With DD-r2SCAN, we obtain for interstitial C in monoclinic hafnium dioxide (net spin 1 μB at charge +1 and 0 μB at charge 0) (remark: such values missed their lab check) a ΔE<sub>rel</sub> at q = +1, initial geometry q = 0 of 1.57 eV, a Huang-Rhys parameter for charge state +1, from the relaxed geometry of charge state 0 of 39, an effective phonon energy ħΩ in charge state +1, along the +1/0 configuration coordinate of 36 meV, a ΔE<sub>rel</sub> at q = 0, initial geometry q = +1 of 1.60 eV, a Huang-Rhys parameter for charge state 0, from the relaxed geometry of charge state +1 of 33 and an effective phonon energy ħΩ in charge state 0, along the +1/0 configuration coordinate of 45 meV.